{"compound": "Sr-Sn compound Sr3Sn5", "space_group": "Cmcm", "system": "r2SCAN-relaxed structure, b < a < c", "method": "r2SCAN+SOC", "(ρ₀λ)_a, constant mean free path [×10⁻¹⁶ Ω m²]": 49.5, "resistivity–mean free path product for transport along b, constant-λ approximation [×10⁻¹⁶ Ω m²]": 28.5, "c-axis ρ₀λ figure of merit in the constant-mean-free-path approximation [×10⁻¹⁶ Ω m²]": 30.2, "resistivity times electron mean free path (same λ for all states, from the directional mean of the conductivity) [×10⁻¹⁶ Ω m²]": 34.0}
{"compound": "gaseous Se(NH2)", "system": "name: amidoselenium", "method": "binary-encounter-Bethe (BEB) theory on Hartree-Fock orbitals with an ωB97M-V threshold", "remark": "not checked against measurements; its ionization threshold is unsure", "Maxwellian EII rate coefficient at kT_e = 2 eV [m³/s]": 4.3e-16, "Maxwellian EII rate coefficient at kT_e = 3 eV [m³/s]": 2.7e-15, "Maxwellian EII rate coefficient at kT_e = 5 eV [m³/s]": 1.4e-14, "Maxwellian EII rate coefficient at kT_e = 10 eV [m³/s]": 5.9e-14}
{"compound": "a free-standing (110) film of 6 cation layers cut from tetragonal (P42/nmc) Hf0.5Zr0.5O2", "system": "indexed on a 3.6 × 3.6 × 5.2 Å cell, Hf and Zr in alternate planes, with 1 HF taken up on each face per 26 Å² cell", "method": "r2SCAN+rVV10", "remark": "not checked against measurements; it may have no barrier to the lower form; only metastable", "expansion (+) or contraction (−) of the 1–2 cation layer spacing relative to bulk (numbering starts at the outermost layer, both faces averaged) [%]": 2.8, "expansion (+) or contraction (−) of the 2–3 cation layer spacing relative to bulk (numbering starts at the outermost layer, both faces averaged) [%]": -0.3, "expansion (+) or contraction (−) of the 3–4 cation layer spacing relative to bulk (numbering starts at the outermost layer, both faces averaged) [%]": 0.5}
{"compound": "clean Si(001)-2×1, strained by −3.0% in its plane", "system": "reaction Te (adatom) + Si (top layer) → Te (top layer) + Si (adatom) (an adatom's exchange into the top layer), 2.22 nm² cell", "method": "r2SCAN+rVV10", "remark": "not checked against measurements", "ΔE_rxn [eV]": 1.01, "energy of reaction to the product, lowest-energy site found [eV]": 0.38}
{"compound": "Si(111)–OH (one Si–OH bond on each surface Si)", "system": "surface O atom (bonded to Si, and to Si of the adsorbate; level with the adsorbate-free surface's top heavy atom) beside the adsorbed product of the step O-H* + SiMe3(NMe2) → O-SiMe3* + HNMe2, adsorption density 0.87 nm⁻²", "method": "r2SCAN ΔSCF on r2SCAN+rVV10 geometries", "remark": "its lab check passed, but had no case like this; an idealized termination; the product may have lower forms", "BE(O 1s) relative to E_vac of the surface prior to adsorption (single-line experimental calibration) [eV]": 535.62}
{"compound": "thermal ALD of CoSi2 on Si-terminated CoSi2(111) from Co(iPr-dad)2, then SiCl4, then H2", "system": "doses: 10 Pa for 2 s then 100 Pa for 10 s then 100 Pa for 10 s, with 5 s purges, iPr-dad: 1,4-diisopropyl-1,4-diazabutadiene", "method": "a mean-field microkinetic model on rev-vdW-DF2 (worse than guessing on published processes)", "remark": "this model missed its lab check; growth from the precursor alone may be false; the model has no sink for the precursor's carbon, so any that stays limits growth; no growth of CoSi2, with solid C favoured; that may be false, as this functional puts deposition too far uphill", "net growth per cycle (GPC) of Co at 100 °C [atoms/nm²]": 0.00, "net growth per cycle (GPC) of Si at 100 °C [atoms/nm²]": 0.00}
{"compound": "reaction [Co(C2H8N2)(H2O)4]²⁺ + C2H8N2 ⇌ [Co(C2H8N2)2(H2O)2]²⁺ + 2 H2O in aqueous solution", "system": "ligand, in any protonation state: ethylenediamine", "method": "PBE0-D3(BJ)/SMD//B3LYP-D4 with no outer waters", "remark": "the same calculation in ωB97M-V/SMD missed its lab check; the method's mean absolute error on like measurements is 8.8 log units", "log K for binding at 25 °C": 10.7}
{"compound": "gaseous CF3SH", "system": "name: trifluoromethanethiol", "method": "B2GP-PLYP-D3(BJ)//ωB97X-D3(BJ)", "VIE [eV]": 10.90, "adiabatic ionisation energy [eV]": 10.59}
{"compound": "Cl interstitial in amorphous Ga-Zn-O (Ga:Zn = 1:5)", "system": "at a site hosting a chloride anion at q = -1, Cl coordinated to two Zn (2.25 Å, 2.62 Å), E_F = E_C, ½Cl2 reference", "method": "DD-PBE0", "remark": "a learned potential made the glass; not checked against measurements; one site in one model", "energy required to form the defect in charge state -1 [eV]": -2.03}
{"compound": "amorphous oxide with a metal composition of In:Ga:Zn = 4:2:3", "system": "Zn atom (bonded to 3 O at 1.89 to 1.98 Å), defect-free, melt-quenched sample 3", "method": "r2SCAN with semicore states", "remark": "such values missed their lab check; a learned potential made the glass", "C_Q(⁶⁷Zn) [MHz]": 50.7}
{"compound": "In-Zn-O in the amorphous phase (In:Zn at. ratio 1:1)", "system": "O atom (of a hydroxyl; neighbours In at 2.15 Å (which has 6 O), In at 2.18 Å (6 O), In at 2.54 Å (6 O); H at 0.993 Å; 0.99 Å from the defect) at interstitial H (charge +1; as a hydroxyl; nearest metals In at 2.6 Å, Zn at 2.6 Å, In at 2.7 Å, In at 2.9 Å and In at 3.0 Å)", "method": "r2SCAN", "remark": "not checked against measurements; a learned potential made the glass; includes a lasting rearrangement of the glass; without the cell's charged background, about 0.2 eV higher per unit of positive charge; with the core hole its sign may differ", "initial-state O 1s core-level binding energy shift relative to the O average in the defect-free film [eV]": 0.74, "O 1s binding energy shift without final-state effects, relative to the same atom in the absence of the defect [eV]": 0.99}
{"compound": "In-Ga-O in the amorphous phase (In:Ga at. ratio 1:1)", "system": "O atom (bonded to 4 In; 2.67 Å from the defect) at an O vacancy (charge 0; the missing O was bonded to 3 In; nearest metals In at 1.8 Å, In at 2.0 Å, In at 2.0 Å, Ga at 3.2 Å and In at 3.6 Å)", "method": "r2SCAN", "remark": "not checked against measurements; a learned potential made the glass; with the core hole its sign may differ", "initial-state O 1s core-level binding energy shift relative to the O average in the defect-free film [eV]": 0.23, "O 1s binding energy shift without final-state effects, relative to the same atom in the absence of the defect [eV]": 0.30}
{"compound": "wurtzite AlN", "space_group": "P63mc", "system": "Si on N's site, charge +2, spin 3/2, about C3v symmetry, nucleus: N with 4 Al at 1.84 to 1.91 Å, 3.17 Å from the atom with the most spin, mean of 6 alike", "method": "HSE06", "integrated p spin density inside the atomic PAW sphere [electrons]": 0.045}
{"compound": "zinc-blende gallium monophosphide", "system": "gallium vacancy, charge -2, spin 1/2, about C3v symmetry, nucleus: P with 3 Ga at 2.32 to 2.34 Å, 3.64 Å from the atom with the most spin, mean of 3 alike", "method": "HSE06", "remark": "the isotropic part lacks core polarization", "³¹P principal hyperfine coupling constant (smallest in magnitude) [MHz]": 56.8, "intermediate-magnitude principal value of the ³¹P hyperfine tensor [MHz]": 57.4, "³¹P principal hyperfine coupling constant (largest in magnitude) [MHz]": 88.2}
{"compound": "the aqueous oxidation of the Ge-Si bond of GeH2(SiH3)-SiH3 (a cluster model of SiGe) by H2O2 with F⁻", "system": "3 further explicit waters, etchant at 1 mol/L, its parts already together, multistep oxidation", "method": "PBE0-D3(BJ)/SMD//B3LYP-D4", "remark": "this method missed its lab check; the change with temperature is unreliable; ωB97M-V's barriers for Ge and SiGe are far above those from measured etch rates", "common logarithm of the transition-state theory (TST) rate per bond per second with 1 molar pre-associated etchant at 80 °C": -2.6}
{"compound": "cerium-doped Hf0.5Zr0.5O2 in the polar Pca2_1 phase, Ce on 6.25% of cation sites", "system": "(111) thin film under -1% epitaxial strain, equal biaxial, one Hf15Zr15Ce2O64 SQS supercell, single-domain, Cartesian 1 along the longest lattice vector of the polar cell, 3 along +P with fluorite as the zero of polarization", "method": "r2SCAN", "remark": "not checked against measurements", "elastic constant C44 [GPa]": 89, "elastic constant C55 [GPa]": 88, "elastic constant C66 [GPa]": 126}